Simulation summary

- FeCo3Ni3(0001) surface (P6_3/m), film 10.0 angstroms in thickness: HSE06 magnetization M 1.57 μB per atom
- Ba2NiF6, (0001) film, about 9 Å thick, orientation given in the ordered crystal's axes, with strontium in place of the outermost barium: rVV10 magnetization M 0.22 μB per atom
- FeNb2S6 (C2/m), sheet, thickness of 2 layers: r²SCAN magnetization M 0.28 μB per atom
- trirutile nickel tantalate(001) surface, film 18.0 angstroms in thickness: HSEsol magnetization M 0.22 μB per atom